crystal & symmetry & theory & electronic DOS at the Fermi energy [per eV per atom] \\
\hline
Sc2CrAuC & P4/mmm & r2SCAN & 0.38 \\
AgIrSc2 & Fm-3m, cubic & r2SCAN & 0.52 \\
Mo7V & R-3m, rhombohedral & r2SCAN & 0.49 \\
TiMn2Sb & Fm-3m, cubic & r2SCAN & 0.31 \\
SnCoY & C2/m, monoclinic & r2SCAN & 0.54 \\
Rh2NbMg & I4/mmm, tetragonal & r2SCAN & 0.36 \\
ZrPd7Sn2 & I4/mmm & r2SCAN & 0.30 \\
AgPdMgCa & F-43m, cubic & r2SCAN & 0.38 \\
ZnAu4Ca5 & P4/mmm, tetragonal & r2SCAN & 0.71 \\
AgPtSrBa & Amm2, orthorhombic & r2SCAN & 0.44 \\
ZnAu2Ca3 & Pnma, orthorhombic & r2SCAN & 0.60 \\
La3MgZn4 & R-3m & r2SCAN & 0.71 \\
Ag3Al4 & I4mm & r2SCAN & 0.30 \\
Rb4Ag3NpBr12 & Im-3m & r2SCAN+U & 0.17 \\
Cu2AgO4 & I4_1/a, tetragonal & r2SCAN & 0.44 \\
In3Ir & Pnma, orthorhombic & r2SCAN & 0.37 \\
RhV3Ta2 & P6_3/mmc, hexagonal & r2SCAN & 0.86 \\
Fe6Ta5Hf2 & R-3m, rhombohedral & r2SCAN & 0.77 \\
AlZn3Pt4Ca2 & P-4m2, tetragonal & r2SCAN & 0.32 \\
CuRu2La4 & Cm, monoclinic & r2SCAN & 0.66 \\
AlBaGe & P-6m2, hexagonal & r2SCAN & 0.46 \\
V4La3SrO16 & P-4m2, tetragonal & r2SCAN & 0.39 \\
Zr5Pb3P & P63/mcm & r2SCAN & 0.48 \\
Pd5ZnSb & P4/mmm & r2SCAN & 0.31 \\